Simulation summary

monoclinic MgSnZn2O4 (space group Cm); PBEsol; theoretical band gap 1.3 eV
tetragonal CoPt2Cu (space group P4/mmm), (110) surface, t_film = 3.8 Å; LDA; work function 5.4 eV